{"formula": "clean (110) facet of W", "case": "reaction HfCp(OMe)3 → Hf(C5H5)(OMe)2* + OMe* (HfCp(OMe)3 = (cyclopentadienyl)trimethoxohafnium), 1.13 nm² of surface per supercell", "xc": "rev-vdW-DF2//r²SCAN+rVV10", "remark": "r2SCAN+rVV10 missed its lab check on barriers", "activation barrier (from the adsorbed state) [eV]": 0.53, "transition-state energy (relative to the separated reactants) [eV]": -2.77}